Compound & Case & Method & Remark & Result \\
\hline
chlorine-covered rutile TiO₂(110) with 2.6 on-top and 2.6 bridge-site Cl atoms per nm² & etch step *TiCl2 + *O + HF(g) + H2O(g) → *TiCl2-F + *O-H + H2O(g), where F is shared with Ti (HF splitting its H-F bond over TiCl2 and O, with H2O as the proton's relay), site with four Ti–O bonds (1.83, 1.84, 1.96, 2.01 Å) and two Ti–Cl bonds (2.47, 2.50 Å) on one Ti in the starting structure, 1.15 nm² per cell & RPBE//r²SCAN+rVV10 & not checked against measurements; includes the strain of a crowded layer; other bonds change too; sensitive to the slab's thickness; the product isn't quite the equation's & energy of reaction between the separated reactants and the separated products 0.23 eV; reaction energy from the separated reactants to the adsorbed products, before desorption -0.13 eV; product desorption energy 0.36 eV \\
reaction MoH2(EtCp)2* → MoH2(cyclo[C(CHCH3)CHCHCHCH])(EtCp)* + H* on Mo(110) precovered with 9.1 NH per nm² & simulation cell of 1.75 nm² in the surface plane & RPBE//rev-vdW-DF2 & the layer has a lower arrangement that the search missed; the layer rearranges into a higher form than its reference, and a lower one may exist & E_TS − E(gas-phase reactant) 1.67 eV; change in apparent activation energy relative to the clean surface, both measured from the gas phase 3.37 eV \\